Simulation summary

hybrid DFT (HSE06) gives K4Ag3AuZr2S8 (C2) (+0.8% uniaxial strain along [001]) a computed minimum direct band gap of 2.623 eV.
DFT (PBEsol) gives MgLa3Ce3Sn (P-4m2, tetragonal) (+3% biaxial strain parallel to (110), zero out-of-plane strain) a near-Fermi-level density of states (DOS, window half-width ≈ 0.2 eV) of 3.089 states/eV per atom, a spin polarisation near the Fermi level of 45.91 %, a largest atomic spin magnetic moment of 0.920 μB, a strain energy of 14.61 meV per atom and a ⟨σ_∥⟩ (tension positive) of 2.653 GPa.